First-principles data

| crystal | system | theory | remark | result |
|---|---|---|---|---|
| OH/H-terminated Ge(100)-(2×1) (one of each per dimer, all OH on the same side of the dimer row) | band of the torsion of OH bonded to Ge (one mode per cell) at the reacting site after the step O-H* + HfCl4 → O-HfCl3* + HCl, 1.3 nm² cell | GGA-PBEsol | the product may have lower forms | harmonic wavenumber 520 cm-1 |
| non-crystalline AlF3 | reaction Al* + 3 F* + HNMe2(g) → Al vacancy + AlF2(NMe2)(g) + HF(g) at a top Al atom (originally bonded to 5 F), 1.39 nm² cell | rev-vdW-DF2//r2SCAN+rVV10 | r2SCAN+rVV10 missed its lab check on which materials etch; one site of one small amorphous model | overall reaction energy per atom removed 4.53 eV |
| an isolated pair of neutral S and K atoms | lowest electronic state found, head-on collision, by centre-of-mass energy | scalar-relativistic LDA | not checked against measurements | distance of closest approach (at 1 eV) 1.816 Å; distance of closest approach (at 3 eV) 1.705 Å; distance of closest approach (at 10 eV) 1.480 Å; distance of closest approach (at 30 eV) 1.216 Å; distance of closest approach (at 100 eV) 0.952 Å; distance of closest approach (at 300 eV) 0.691 Å |
| gas-phase reaction Li(iPrCp) → Li + iPrCp | - | a collision-limit estimate on ωB97M-V//PBE0-D3(BJ) | not checked against measurements | log10 of an upper bound on the high-pressure rate constant in s⁻¹ (200 °C) -21.3; log10 of an upper bound on the high-pressure rate constant in s⁻¹ (300 °C) -14.6; log10 of an upper bound on the high-pressure rate constant in s⁻¹ (400 °C) -9.9 |
| bond scission of adsorbed RuH2(PF3)3 that gives RuH(PF3)3* and H* on ruthenium (0001) | - | RPBE//rev-vdW-DF2 | - | activation barrier from the adsorbed reactant 0.18 eV |
| clean (110) surface of tungsten | reaction [C4H7O]* + Hf(OtBu)4 → OtBu* + [C4H7O]Hf(OtBu)3* (Hf(OtBu)4 = tetrakis(tert-butoxo)hafnium) at a full inhibitor layer of butanal (bound by butanal → C4H7O* + ½ H2; 4.0 per nm²), less one molecule per cell,, 1.48 nm² cell, gas at 10 Pa | transition-state theory on rev-vdW-DF2//r2SCAN+rVV10 | not checked against measurements; from a constrained structure, not a true saddle; with estimated vibrations | log10 of the rate constant of the reaction from the adsorbed state in s⁻¹ (250 °C) -19.9 |
| amorphous ternary oxide containing gallium and zinc in a mole ratio of 5 to 1 | O atom (bonded to 3 Ga; 3.74 Å from the defect) at interstitial H (charge +1; as a hydroxyl; nearest metals Ga at 2.5 Å, Zn at 2.6 Å, Ga at 2.8 Å, Ga at 3.4 Å and Zn at 3.5 Å) | LAK on r2SCAN geometries | such values missed their lab check; a learned potential made the glass; includes a lasting rearrangement of the glass | quadrupole coupling C_Q of ¹⁷O 5.26 MHz |
| atomic F adsorbed on Al-terminated θ-CuAl2(001) | - | rev-vdW-DF2 | this method missed its lab check on binding energies | harmonic free energy of adsorption at 10 Pa (200 °C) -4.65 eV; harmonic free energy of adsorption at 10 Pa (300 °C) -4.45 eV; harmonic free energy of adsorption at 10 Pa (400 °C) -4.24 eV |